Simulation summary

Calculations on ScTeCl (Pmmn) with HSE06+D3 yield a bulk elastic modulus of 23 GPa.

Calculations on PdAu3Ga6 (P3m1) with MACE-MPA-0 (machine-learned potential) yield a bulk elastic modulus of 69 GPa.

With SevenNet-l3i5 (machine-learned potential), we obtain for Ta<sub>5</sub>Sb (P2/m) (remark: doubtful: it relaxed to a cell whose proportions differ from the given one's by over 8%) a bulk elastic modulus of 191 GPa.

With PET-MAD-S 1.6 (machine-learned potential), we obtain for Sc<sub>2</sub>AuAl (P4/mmm) (fixed Sc<sub>2</sub>AuIn cell) a bulk elastic modulus of 65 GPa.

With DFT-PBEsol, we obtain for ordered MgS<sub>0.25</sub>Se<sub>0.75</sub> (Pmm2) a bulk elastic modulus of 50 GPa.

With SevenNet-l3i5 (machine-learned potential), we obtain for Sc<sub>2</sub>Hf<sub>2</sub>O<sub>7</sub> (Fd-3m) a bulk elastic modulus of 168 GPa.

With PET-OMat-S (machine-learned potential), we obtain for Cd<sub>4</sub>MnSe<sub>4</sub>Te (I-4) a bulk elastic modulus of 42 GPa.

With DFT-r2SCAN, we obtain for FeGa6Ge2 (P-62m) a bulk elastic modulus of 82 GPa.

Calculations on Bi<sub>2</sub>InGaC<sub>2</sub>O<sub>2</sub> (P3m1) (fixed Y<sub>2</sub>InGaC<sub>2</sub>O<sub>2</sub> cell) with DFT-r2SCAN yield a bulk elastic modulus of 185 GPa.

Calculations on Mn<sub>7</sub>CuO<sub>8</sub> (P4/mmm) with MACE-MPA-0 (machine-learned potential) (remark: not the ground state) yield a bulk elastic modulus of 150 GPa.

Calculations on Sc<sub>6</sub>CN<sub>2</sub> (C2/m) with MACE-MPA-0 (machine-learned potential) yield a bulk elastic modulus of 93 GPa.

Calculations on Sc2MnAuC (P4/mmm) with DFT (LDA) (remark: not the ground state; doubtful) yield a bulk elastic modulus of 160 GPa.

Calculations on BaNb5O8 (P4/m) with DFT-PBEsol yield a bulk elastic modulus of 187 GPa.

Calculations on SrRu<sub>2</sub>O<sub>6</sub> (P6<sub>3</sub>/mcm) with MACE-MPA-0 (machine-learned potential) yield a bulk elastic modulus of 79 GPa.

Calculations on MnIrCoGe (F-43m) with MACE-MPA-0 (machine-learned potential) yield a bulk elastic modulus of 221 GPa.

With PET-OMat-S (machine-learned potential), we obtain for Hf<sub>3</sub>MoC<sub>2</sub>N<sub>2</sub> (R-3m) a bulk elastic modulus of 258 GPa.

Calculations on HfMnIrRh (F-43m) with DFT-r2SCAN yield a bulk elastic modulus of 204 GPa.

Calculations on Na4WO5 (I4) with SevenNet-l3i5 (machine-learned potential) yield a bulk elastic modulus of 41 GPa.

Calculations on titanium disulphide (Pa-3) with vdW-DF2 yield a bulk elastic modulus of 92 GPa. In the lab, TiS2 (P-3m1) shows a bulk modulus of 45.9 GPa.

With MACE-MPA-0 (machine-learned potential), we obtain for Zr2ScNi3 (Immm) a bulk elastic modulus of 108 GPa.

Calculations on Al8P5Bi3 (Amm2) with PET-OMat-S (machine-learned potential) yield a bulk elastic modulus of 60 GPa.

Calculations on Fe7Pb (I4/mmm) with DFT-PBEsol yield a bulk elastic modulus of 174 GPa.

Calculations on BaCu<sub>2</sub>O<sub>3</sub> (Cmmm) with SevenNet-0 (machine-learned potential) yield a bulk elastic modulus of 91 GPa.

Calculations on Sc<sub>4</sub>AsSe<sub>3</sub> (Cmmm) with SevenNet-l3i5 (machine-learned potential) yield a bulk elastic modulus of 87 GPa.

With EAM (force field), we obtain for Pt<sub>4</sub>Co<sub>2</sub>PdNi (Amm2) a bulk elastic modulus of 216 GPa.

Calculations on SrAlBi2 (P4/mmm) with DFT-HSE06 yield a bulk elastic modulus of 42 GPa.

With PET-MAD-S 1.6 (machine-learned potential), we obtain for Na<sub>2</sub>CdSiSe<sub>4</sub> (I-42m) a bulk elastic modulus of 33 GPa.

Calculations on ZrScFe<sub>7</sub> (Cm) with MACE-MPA-0 (machine-learned potential) yield a bulk elastic modulus of 141 GPa.

With PET-OMat-S (machine-learned potential), we obtain for MgSc<sub>3</sub>Cu<sub>2</sub> (P4/mmm) a bulk elastic modulus of 59 GPa.

With DFT-PBEsol, we obtain for Hf3VRh4 (I4/mmm) a bulk elastic modulus of 195 GPa.

With DFT-r2SCAN, we obtain for HfTiNbGa (P4mm) a bulk elastic modulus of 128 GPa.

With DFT-PBEsol, we obtain for GaAsS4 (I-4) a bulk elastic modulus of 20 GPa.